{"compound": "amorphous HfO2 with 6.7 OH/nm²", "system": "reaction O-H* + GaCl3 → O-GaCl2* + HCl, 1.19 nm² cell", "method": "r2SCAN+rVV10", "remark": "one patch of a glass that a learned potential made", "d(Ga–O) of the new bond in the product [angstrom]": 1.84}